The recoil ejection of NH from the surface of (0001) surface of β-Si3N4 bearing 6.0 OH and 6.0 NH per nm² (center-of-mass impulse on NH along the outward normal, with its N atom 1.35 Å below the highest atom and 2 N-Si bonds to the substrate, cell area 1.50 nm², T = 0 K) was studied in DFT (r2SCAN), where its mean length of its N-Si bonds to the surface (before the kick) equals 1.73 Å, its N-H bond length within the group (before the kick) equals 1.02 Å, its total Bader charge of the group (before the kick) equals -1.52 e, its Bader charge of the kicked N (before the kick) equals -2.00 e and its mean Bader charge of the Si bonded to it (before the kick) equals 3.09 e.